DFT results

| Formula | Space group | Case | Functional | Result |
|---|---|---|---|---|
| monoclinic Ba₂SiTeS₃ | Cc, No. 9 | - | SCAN | m_e* 1.00 m_e |
| tetragonal HfCo₂Al₅(1 0 0) surface | I4/mmm, No. 139 | 7.9 Å film | DFT (r2SCAN) | average nearest-neighbour interatomic distance 2.468 Å; slab thickness between the outermost nuclei 6.028 Å; smallest interatomic separation 2.317 Å |